Simulation summary

initially bare diamond(100), with symmetric dimers (2×1), after adsorbing 1.0 HF per nm², 1.01 nm² slab cell
functional: r2SCAN+rVV10
remark: r2SCAN+rVV10's magnetism here may be an artefact
number of broken back bonds in the cell: 0

bare HfO2(-111) in the monoclinic phase, reaction SiCl3* → SiCl2* + Cl* (further dissociation; following Si2Cl6 → SiCl3* + SiCl3*; the grafted Si is bonded to one O of the surface; SiCl3 = trichlorosilyl), in-plane supercell area 1.31 nm²
functional: ωB97M-V//r2SCAN+rVV10
remark: not checked against measurements
activation barrier: 0.83 eV
reverse barrier: 0.85 eV

reaction Ni(iPr-amd)2* → Ni(CH3CH(CH2)NC(CH3)NCH(CH3)CH3)(iPr-amd)* + H* on Al/Ni-terminated NiAl(110) precovered with 4.9 C2H5 per nm², 1.64 nm² cell, iPr-amd: N,N'-diisopropylacetamidinate
functional: rev-vdW-DF2
remark: this method missed its lab check on clean surfaces' barriers; the barrier may be too high, as the path starts above the reactants' lowest state; the clean surface was searched harder than the layer; it binds differently on the clean surface
energy of the transition state less that on the clean surface, both relative to the gas: 2.39 eV

β-Ga2O3 (C2/m), Al on Ga's site next to Li on Ga's site, charge -2, on the Ga site with 6 O at 1.94 to 2.07 Å, atom: Li with 6 O at 1.97 to 2.29 Å, part of the defect
functional: r2SCAN ΔSCF
remark: such values missed their lab check, which had only other elements
core-level Li 1s binding-energy shift (relative to Li on Ga's site at charge -2): 0.03 eV
initial-state part of the Li 1s shift (relative to Li on Ga's site at charge -2): 0.02 eV
final-state (screening) part of the Li 1s shift (relative to Li on Ga's site at charge -2): 0.01 eV

clean InN(10-10) surface, neutral Zn atom on In's site, in-plane supercell area 1.61 nm²
functional: RPBE//r2SCAN+rVV10
remark: r2SCAN+rVV10 missed its lab check; may include the trapping of the dopant's carrier
segregation energy from the sixth atomic layer to the top atomic layer (negative if favourable): -0.98 eV
segregation energy from the sixth atomic layer to the second atomic layer (negative if favourable): -0.13 eV
segregation energy from the sixth atomic layer to the third atomic layer (negative if favourable): -0.23 eV
segregation energy from the sixth atomic layer to the fourth atomic layer (negative if favourable): -0.03 eV

pristine Ru(0001) slab, band of the rock of CH3 bonded to C (the 3rd highest in wavenumber of 4 such; 2 modes per cell) at the reacting site before the step ZnEt* → Zn* + Et* (earlier: ZnEt2 dissociates at its bond to Et), 1.0 nm² per periodic cell
functional: r2SCAN+rVV10
share of the named motion in the band: 67 %

bare AlN(10-10), surface Al atom (bonded to 3 N, and to N of the adsorbate; 0.1 Å above the adsorbate-free surface's top heavy atom; Al-N 1.81 to 1.93 Å, Al-adsorbate N 1.93 Å) beside reacted Sn(NMe2)4 (split into C4H12N2Sn (on Al and N), C2H6N (on Al and N) and C2H6N (on Al)), coverage 0.59 per nm²
functional: r2SCAN on r2SCAN+rVV10 geometries
remark: other products may be lower
Bader charge of Al (ground state): 2.40 e
Bader charge of Al (with the core hole, counting its charge): 2.68 e

the first transition state in the aqueous cleavage of the In-N bond of InCl2(H2O)-NHIn(OH)2(H2O) (a cluster model of InN) by F⁻, 3 further explicit waters, etchant at 1 mol/L, a path on which the metal first binds the new group; at this point: In-F forms
functional: B3LYP-D4/C-PCM
In-N distance (bond to the leaving group): 2.183 Å
magnitude of the imaginary frequency: 70 cm-1
In-F distance (forming bond): 2.847 Å
angle between the forming bond and the bond to the leaving group: 73 degrees

α-quartz SiO2(10-10) with 7.6 vicinal silanols per nm², ordered monolayer of the silanetriol C4H12O3Si (O-H* + R-Si(OH)3 → O-Si(OH)2R* + H2O, R = butyl), 3.82 molecules per nm², 1 per cell
functional: r2SCAN+rVV10 on rev-vdW-DF2 geometries
remark: this kind of calculation missed its lab check; such changes were mostly too negative; the silanes aren't cross-linked
change in work function on coating (the step in the vacuum level, with no band bending): -0.29 eV

MoH2(EtCp)2 adsorbed on Mo(110) precovered with 9.1 O per nm², slab cell with a surface area of 1.75 nm²
functional: optB88-vdW//rev-vdW-DF2
remark: the same calculation in rev-vdW-DF2 missed its lab check on clean surfaces; an adsorbate's ring lies on the surface, and has nearly left its metal; it may split as it lands
change in adsorption energy from the clean surface (positive if weaker): 1.21 eV

In-Ga-Zn oxide (amorphous, 3:1:1 metal atomic ratio), O atom (of a hydroxyl; neighbours Zn at 2.00 Å (which has 4 O), In at 2.24 Å (5 O), In at 2.52 Å (5 O); H at 0.992 Å; 0.99 Å from the defect) at an O vacancy holding two H (charge +2; as one H on metal and a hydroxyl; the missing O was bonded to 3 In and 1 Zn; nearest metals In at 2.1 Å, In at 2.2 Å, Zn at 2.7 Å, In at 2.7 Å and Zn at 2.9 Å)
functional: LAK ΔSCF on r2SCAN geometries
remark: a learned potential made the glass; without the cell's charged background, about 0.2 eV higher per unit of positive charge
core-level O 1s binding-energy shift (relative to its element's mean in the defect-free film): 1.41 eV

interstitial oxygen near the interface between amorphous HfO2 and the underlying amorphous In3GaZn2O8, in a-In3GaZn2O8, 4.3 Å from interface 2, bonded to 2 In + 2 Zn for q = +2 and 3 In + 1 Zn for q = -2
functional: HSE06
remark: one site in one model; a metastable level; the glass itself may hold the carrier; includes a wider rearrangement of the stack; not converged with the cell's size; this method missed its lab check; includes rebonding
vertical level above valence band of amorphous In3GaZn2O8 (charge -1 to -2): 2.47 eV
relaxation energy after the vertical transition (charge -1 to -2): 1.60 eV
mass-weighted displacement ΔQ between the charge states (-1/-2): 9.2 amu^½ Å

near-interfacial V_Si center in a SiO2-on-Si(111) stack, 8.0 Å into the Si from interface 1, Si coordination 4
functional: r²SCAN
remark: one site in one model; a nearby site is lower; a lower state of another sort isn't counted; the same calculation in HSE06 missed its lab check
effective correlation energy U (charge 0): 0.74 eV
effective correlation energy U (charge -1): 0.01 eV
effective correlation energy U (charge -2): 0.88 eV

amorphous-phase InGaZnO4, reaction Zn-O + NH3 → Zn-NH2 + H-O of one molecule with one Zn-O bond, at one 1.95 Å bond picked for a low transition state and for a low product, with the attacked Zn bonded to 4 O, and the leaving O to 2 Zn, 1 Ga and 1 In at angles of 90°, 104° and 157° to the bond, at the transition state
functional: r2SCAN+rVV10
remark: a learned potential made the glass; other bonds change too; the attacked bond doesn't fully break; a higher saddle may lie on the way
Bader charge of the attacked Zn: 1.32 e
Bader charge of the leaving O: -1.29 e
Bader charge of the molecule's N: -1.28 e
Bader charge of the transferred H: 0.63 e

SiO2/4H-SiC(11-20) stack, Si atom (bonded to 2 O at 1.65 to 1.68 Å, 1 C at 1.88 Å and 1 Si at 2.37 Å; 1.5 Å from the defect's centre; 0.7 Å into the amorphous SiO2 from the interface) at an O vacancy (charge -2; 2.0 Å into the amorphous SiO2 from the interface) in a stack
functional: HSE06 ΔSCF
remark: atoms' shifts narrowly missed their lab check; one small model of the interface; its carriers may lie in a trap of the stack's own; the defect has rebonded away from its first site; the frozen core made Si's shifts 12% too large in test molecules
core-level Si 2p binding-energy shift (relative to the same atom without the defect): -1.72 eV

the gas-phase ligand exchange BBr3 + BCl3 → BBr2Cl + BBrCl2
functional: ωB97X-D3(BJ)
transition-state entropy at 298 K and 1 bar (relative to the separated reactants, singlet path, step 2 of 2): -159.0 J/(mol K)
zero-point contribution to the transition-state enthalpy (relative to the separated reactants, singlet path, step 2 of 2): -0.8 kJ/mol

In-Ga-Zn oxide (amorphous, 1:4:1 metal atomic ratio), O atom (bonded to 1 In and 2 Ga; 2.81 Å from the defect) at an O vacancy (charge 0; the missing O was bonded to 3 Ga; nearest metals Ga at 1.5 Å, Ga at 1.6 Å, Ga at 2.6 Å, Ga at 3.5 Å and Zn at 3.5 Å)
functional: LAK on r2SCAN geometries
remark: such values missed their lab check; a learned potential made the glass
quadrupole coupling C_Q of ¹⁷O: 4.90 MHz

displacement of 3 H2O from aqueous [Ga(H2O)6]³⁺ by one C5H7NO4²⁻ ion to form [Ga(C5H7NO4)(H2O)3]⁺, ligand, in any protonation state: L-glutamate
functional: PBE0-D3(BJ)/SMD//B3LYP-D4 with 12 explicit outer waters
remark: the same calculation in ωB97M-V/SMD missed its lab check; the method's mean absolute error on like measurements is 3.3 log units
log10 of the binding constant at 25 °C: 12.9

rutile TiO2 (P42/mnm, No. 136), Mo at the Ti position, charge +2, atom: Ti with 6 O at 1.87 to 2.12 Å, 3.6 Å from the defect
functional: r2SCAN ΔSCF
remark: such values missed their lab check, which had only other elements
core-level Ti 2p binding-energy shift (relative to the perfect crystal): -0.07 eV
initial-state part of the Ti 2p shift (relative to the perfect crystal): -0.11 eV
final-state (screening) part of the Ti 2p shift (relative to the perfect crystal): 0.04 eV

H diffusion along the coincidence interface of Ir(111) with β-Si3N4(0001), commensurate 25:3 interface supercell, rotated 30°, Si3N4 strained 3.2%/3.2%
functional: RPBE
remark: the same calculation in r2SCAN missed its lab check; an idealized interface
energy of the substitutional H above the most stable state of H there: 1.06 eV

In-Ga-Zn oxide (amorphous, 2:1:1 metal atomic ratio), In atom (bonded to 6 O at 2.07 to 2.23 Å) (the higher in coupling of 2 such), quenched structure 8, no defects
functional: LAK on r2SCAN geometries
remark: such values missed their lab check, which had only other elements; a learned potential made the glass; the sign means little, as η is near 1
quadrupole coupling C_Q of ¹¹⁵In: 132 MHz

germanium (001) (clean, 2x1 reconstruction), band of the Ge-P stretch of PH2 bonded to Ge (one mode per cell) at the reacting site after the step PH3(g) → PH2* + H* (at the two atoms of one dimer (bare Ge and bare Ge)), 2.6 nm² per periodic cell
functional: PBEsol
remark: the product may have lower forms
mean length of the stretching bonds: 2.344 Å

single substitutional Pd impurity in the surface plane of Rh(110)
functional: rev-vdW-DF2
remark: this method missed its lab check on pure metals
substitution energy (Pd taken from solid Pd, Rh returned to solid Rh): -0.33 eV
segregation energy (from the like site 5.2 Å deep, negative if this site is favored): -0.61 eV

amorphous indium zinc oxide with an atomic In:Zn ratio of 1:3, O atom (bonded to 1 In and 3 Zn; 3.18 Å from the defect) at an O vacancy holding one H (charge -1; as H on metal; the missing O was bonded to 1 In and 3 Zn; nearest metals Zn at 1.9 Å, Zn at 2.0 Å, Zn at 2.1 Å, In at 2.2 Å and Zn at 3.1 Å)
functional: HSE06 on r2SCAN geometries
remark: such values missed their lab check; a learned potential made the glass; it may ionize in a larger cell; metals trap two of the electrons, and in HSE06 such forms are almost never as stable as charge +1; the sign means little, as η is near 1
quadrupole coupling C_Q of ¹⁷O: -1.09 MHz